optB86b-vdW gives a (001) film of LaIrGe2 (about 9 Å thick, with Pt for the outermost Ir) a density of states within about 0.2 eV of the Fermi energy of 0.472 states/eV per atom.